First-principles data

N diffusion along the Σ11 (113)[1-10] symmetric tilt grain boundary in fcc Cu was studied in RPBE (remark: the same calculation in r2SCAN missed its lab check), where its excess energy of N on a substitutional site over the most favorable N configuration there equals 0.63 eV and its energy of the N interstitial relative to the lowest-energy N configuration there equals 0.00 eV.